Simulation summary

According to HSE06 on r2SCAN geometries, an O atom (neighbours Ga at 1.82 Å (which has 3 O), Zn at 1.92 Å (4 O), In at 2.24 Å (6 O); 1.96 Å from the defect) at an O vacancy (charge +1; the missing O was bonded to 1 Ga and 2 Zn; nearest metals Ga at 1.5 Å, Zn at 1.8 Å, Zn at 2.1 Å, Zn at 3.4 Å and Ga at 3.6 Å) in amorphous InGaZnO4 with a low mass density of 5.24 g cm⁻³ (remark: a learned potential made the glass; this form is never the stable one in HSE06) has a net s spin on the atom (in its PAW sphere) of 0.006 electrons and a net p spin on the atom (in its PAW sphere) of 0.063 electrons.